{"formula": "gas-phase dissociative ionization e⁻ + GaMe2Ph → GaMe2 + Ph⁺ + 2 e⁻", "xc": "ωB97M-V//ωB97X-D3(BJ)", "remark": "not checked against measurements", "0 K thermochemical limit for the reaction [eV]": 11.82}
{"formula": "the gas-phase dissociative ionization e⁻ + WO(NH2)2 → WO(NH2) + NH2⁺ + 2 e⁻", "xc": "B2GP-PLYP-D3(BJ)//ωB97X-D3(BJ)", "remark": "not checked against measurements", "0 K thermochemical limit for the reaction [eV]": 15.81}
{"formula": "gas-phase ion-pair formation e⁻ + Si(OH)(OMe)3 → Si(OMe)3⁺ + OH⁻ + e⁻", "xc": "r2SCAN-D4//ωB97X-D3(BJ)", "remark": "not checked against measurements", "0 K thermochemical limit for the reaction [eV]": 10.22}
{"formula": "the gas-phase dissociative ionization e⁻ + As(O)H2 → As(O)H + H⁺ + 2 e⁻", "xc": "ωB97M-V//ωB97X-D3(BJ)", "remark": "not checked against measurements", "0 K thermochemical limit for the reaction [eV]": 15.09}
{"formula": "reaction IrCl3(OH)(g) + e⁻ → IrCl2(OH)(g) + Cl⁻(g)", "xc": "CCSD(T)//ωB97X-D3(BJ)", "remark": "not checked against measurements; a ground state's spin is unsure", "0 K thermochemical limit for the reaction [eV]": -1.25}
{"formula": "gas-phase dissociative ionization e⁻ + ZnH(iPr) → ZnH + iPr⁺ + 2 e⁻", "xc": "ωB97M-V//ωB97X-D3(BJ)", "remark": "not checked against measurements; unsure, as CCSD(T) disagrees", "0 K thermochemical limit for the reaction [eV]": 9.88}
{"formula": "gas-phase dissociative ionization e⁻ + SeH(SiMe3) → SeH + SiMe3⁺ + 2 e⁻", "xc": "B2GP-PLYP-D3(BJ)//ωB97X-D3(BJ)", "remark": "not checked against measurements", "0 K thermochemical limit for the reaction [eV]": 9.67}
{"formula": "Cl-loss channel forming WF4⁻ in DEA to gaseous WF4Cl", "xc": "r2SCAN-D4//ωB97X-D3(BJ)", "remark": "not checked against measurements", "0 K thermochemical limit for the reaction [eV]": 1.58}
{"formula": "gas-phase DEA channel SiF(NH3) + e⁻ → SiF⁻ + NH3", "xc": "PBE0-D3(BJ)//ωB97X-D3(BJ)", "remark": "not checked against measurements", "0 K thermochemical limit for the reaction [eV]": -0.08}
{"formula": "SH⁻ formation from gaseous MgCl(SH) by electron-induced ion-pair dissociation, leaving MgCl⁺", "xc": "ωB97M-V//ωB97X-D3(BJ)", "remark": "not checked against measurements", "0 K thermochemical limit for the reaction [eV]": 8.96}
{"formula": "Cl-loss channel forming SiBrI⁻ in DEA to gaseous SiClBrI", "xc": "r2SCAN-D4//ωB97X-D3(BJ)", "remark": "not checked against measurements", "0 K thermochemical limit for the reaction [eV]": 1.41}
{"formula": "reaction SiH2I(g) + e⁻ → SiH2(g) + I⁻(g)", "xc": "CCSD(T)//ωB97X-D3(BJ)", "remark": "not checked against measurements", "0 K thermochemical limit for the reaction [eV]": -0.75}
{"formula": "H-loss channel forming MnH⁻ in DEA to gaseous MnH2", "xc": "PBE0-D3(BJ)//ωB97X-D3(BJ)", "remark": "not checked against measurements", "0 K thermochemical limit for the reaction [eV]": 2.18}
{"formula": "the gas-phase dissociative ionization e⁻ + Mo(NtBu)F2 → Mo(NtBu)F⁺ + F + 2 e⁻", "xc": "B2GP-PLYP-D3(BJ)//ωB97X-D3(BJ)", "remark": "not checked against measurements; spin-contaminated", "0 K thermochemical limit for the reaction [eV]": 12.82}
{"formula": "reaction HCOOH(g) + e⁻ → HOCO⁺(g) + H⁻(g) + e⁻", "case": "parent molecule: formic acid", "xc": "r2SCAN-D4//ωB97X-D3(BJ)", "remark": "not checked against measurements", "0 K thermochemical limit for the reaction [eV]": 11.51}
{"formula": "the gas-phase ion-pair formation e⁻ + CoF(NH2) → Co(NH2)⁺ + F⁻ + e⁻", "xc": "CCSD(T)//ωB97X-D3(BJ)", "remark": "not checked against measurements", "0 K thermochemical limit for the reaction [eV]": 9.48}
{"formula": "gas-phase dissociative ionization e⁻ + HfH(iPr)3 → Hf(iPr)3⁺ (rearranged) + H + 2 e⁻", "xc": "B2GP-PLYP-D3(BJ)//ωB97X-D3(BJ)", "remark": "not checked against measurements", "0 K thermochemical limit for the reaction [eV]": 8.42}
{"formula": "H-loss channel forming InFCl⁻ in DEA to gaseous InHFCl", "xc": "CCSD(T)//ωB97X-D3(BJ)", "remark": "not checked against measurements", "0 K thermochemical limit for the reaction [eV]": -0.39}
{"formula": "gas-phase ion-pair formation e⁻ + Zr(MeCp)2Me(OMe) → Zr(MeCp)2(OMe)⁺ + CH3⁻ + e⁻", "xc": "r2SCAN-D4//ωB97X-D3(BJ)", "remark": "not checked against measurements", "0 K thermochemical limit for the reaction [eV]": 7.90}
{"formula": "gas-phase dissociative electron attachment e⁻ + MoCpCl → MoCp⁻ + Cl", "xc": "CCSD(T)//ωB97X-D3(BJ)", "remark": "not checked against measurements", "0 K thermochemical limit for the reaction [eV]": 4.28}
{"formula": "gas-phase DEA channel GaH2(PH3) + e⁻ → GaH2⁻ + PH3", "xc": "B2GP-PLYP-D3(BJ)//ωB97X-D3(BJ)", "remark": "not checked against measurements", "0 K thermochemical limit for the reaction [eV]": -0.57}
{"formula": "the gas-phase dissociative ionization e⁻ + SeMe(SH) → Se(SH) + CH3⁺ + 2 e⁻", "xc": "PBE0-D3(BJ)//ωB97X-D3(BJ)", "remark": "not checked against measurements", "0 K thermochemical limit for the reaction [eV]": 12.33}
{"formula": "the gas-phase dissociative ionization e⁻ + SiCl3(dmp) → SiCl2(dmp) + Cl⁺ + 2 e⁻", "case": "dmp: 3-dimethylaminopropyl", "xc": "B2GP-PLYP-D3(BJ)//ωB97X-D3(BJ)", "remark": "not checked against measurements", "0 K thermochemical limit for the reaction [eV]": 17.33}
{"formula": "the gas-phase dissociative ionization e⁻ + WOCl4(NCMe) → WOCl3(NCMe) + Cl⁺ + 2 e⁻", "case": "NCMe: acetonitrile", "xc": "r2SCAN-D4//ωB97X-D3(BJ)", "remark": "not checked against measurements", "0 K thermochemical limit for the reaction [eV]": 15.76}